Simulation summary

HfTiSi4 (C2/m), (001) surface, 14.5 Å film / PBE / specific surface energy: 1.49 J/m²
Hf2ZrMoPb2 (001) surface (Immm, orthorhombic), film thickness 22.7 Å / PBE / DOS near EF (about ±0.2 eV): 0.558 states/eV per atom